Computed values

With r²SCAN, we obtain for BaAu2F8 in I-4 a field gradient Vzz (Au) of -16.9 ×10²¹ V/m², a field gradient's asymmetry (Au) of 0.16, a quadrupole coupling size (Au) of 224 MHz and a highest NQR line (Au) of 113 MHz. With r²SCAN, we obtain for V4Rh3Pt in Pmma a field gradient Vzz (Pt) of 2.95 ×10²¹ V/m² and a field gradient's asymmetry (Pt) of 0.31. Calculations on the 197Au Mössbauer spectrum of CsRbAuSb in P21/m with r2SCAN+rVV10 yield a quadrupole splitting (Au) of -5.52 mm/s, a field gradient Vzz (Au) of -51.9 ×10²¹ V/m² and a field gradient's asymmetry (Au) of 0.13. With r2SCAN with HSE06 band edges, we obtain for interstitial Ba in BaZn2(PO4)2 in P21/c (in the growth that favours it most) (remark: further charges may be stable) a formation energy with Fermi level at valence band top (charge +1) of -0.85 eV. Calculations on LaPt2In5 in Immm with r²SCAN yield a field gradient Vzz (Pt) of 4.08 ×10²¹ V/m² and a field gradient's asymmetry (Pt) of 0.57. With HSE06 + SOC, we obtain for free holes in AgRhGeS4 in Imma a Seebeck coefficient at 600 K (doping 1e+18 per cm³) of 720 μV/K, a Seebeck coefficient at 600 K (doping 1e+19 per cm³) of 522 μV/K, a Seebeck coefficient at 600 K (doping 1e+20 per cm³) of 328 μV/K and a Seebeck coefficient at 600 K (doping 1e+21 per cm³) of 161 μV/K. Calculations on Ca2PdAu6 in P-3m1 with r²SCAN yield a field gradient Vzz (Au) of -20.2 ×10²¹ V/m², a field gradient's asymmetry (Au) of 0.57, a quadrupole coupling size (Au) of 267 MHz and a highest NQR line (Au) of 141 MHz. With r2SCAN + SOC, we obtain for MoNi3Rh3 in P63/m an orbital moments (spins along c, Mo) of 0.005 μB.